DFT results

| formula | space group | functional | result | experiment |
|---|---|---|---|---|
| PbGe₂O₅ | C2/c | r2SCAN, averaged at 300 K | mean hole effective mass m_h* 1.26 mₑ | - |
| Li₅CdO₃ (lithium cadmium oxide) | P2/c | a calculation of effective masses (r2SCAN on HSE06's structure, without spin-orbit coupling) | mean hole effective mass m_h* 1.14 mₑ; conduction-band density of states effective mass 2.70 mₑ; smallest principal value of the conduction-band effective mass tensor 0.45 mₑ; energy of the next band above the CBM at the same k-point, relative to the CBM 0.69 eV; m*_DOS,h 1.58 mₑ; m_h* along the lightest direction 0.69 mₑ | - |
| BaH₂ (barium hydride) | Pnma | r2SCAN+rVV10, averaged at 300 K | mean hole effective mass m_h* 1.45 mₑ | - |
| CaMn₅As₄ (calcium manganese arsenide) | C2/m | r2SCAN, averaged at 300 K | mean hole effective mass m_h* 0.39 mₑ | - |
| Na2Tl2P2S6 | C2/m | r2SCAN+rVV10, averaged at 300 K | mean hole effective mass m_h* 0.92 mₑ | - |
| RbCaSb (rubidium calcium antimonide) | P4/nmm | a calculation of effective masses (r2SCAN on HSE06's structure, without spin-orbit coupling) | mean hole effective mass m_h* 3.12 mₑ; conduction-band density of states effective mass 0.83 mₑ; smallest principal value of the conduction-band effective mass tensor 0.44 mₑ; largest principal value of the conduction-band effective mass tensor 0.63 mₑ; energy of the next band above the CBM at the same k-point, relative to the CBM 0.55 eV; m*_DOS,h 11.56 mₑ | - |
| ordered Ga₀.₅Al₀.₅N | Pna2₁ | r2SCAN, averaged at 300 K | mean hole effective mass m_h* 1.39 mₑ | - |
| Mg₄AlPS₄ | I4̄ | r2SCAN, averaged at 300 K | mean hole effective mass m_h* 7.33 mₑ | - |
| Li₂Tl₂SiS₄ | C222 | r2SCAN, averaged at 300 K | mean hole effective mass m_h* 1.62 mₑ | - |
| CuBr-IV | - | r2SCAN, averaged at 300 K | mean hole effective mass m_h* 1.58 mₑ | CuBr (F-43m): hole mass = 1.4 m_e (weighted average) |
| ZrSeS | P3m1 | r2SCAN+D4, averaged at 300 K | mean hole effective mass m_h* 0.47 mₑ | - |
| Li₄GeO₄ | Cmcm | r2SCAN, averaged at 300 K | mean hole effective mass m_h* 3.37 mₑ | - |